Calculated properties

Calculations on hafnium-site beryllium (BeHf) in baddeleyite-type HfO2 with r2SCAN with HSE06 band edges + a polaron self-interaction correction (remark: the host's gap may be too narrow; the carriers probably lie mostly on the host's atoms) yield an ε(2-/-) − E_v of 1.24 eV and an E_c − ε(2-/-) of 4.44 eV. With HISS, we obtain for silicon-site iridium (IrSi) in 4H-SiC (Si(h) site, total magnetization 1 μ_B (q = 0) and 2 μ_B (q = -1)) (remark: this method missed its lab check) an ε(-/0) − E_v of 2.58 eV and an E_c − ε(-/0) of 1.11 eV.